DFT results

Formula, Space group, Case, Theory, Remark, Result
ordered W0.25Mo0.75O3, -, ultrathin sheet, LDA, doubtful, ionisation energy 8.3 eV
tetragonal ordered Ga0.5Al0.5P, P-4m2, -1.5% uniaxial strain along [100], GFN1-xTB (tight binding), -, atomic volume 22 Å³/atom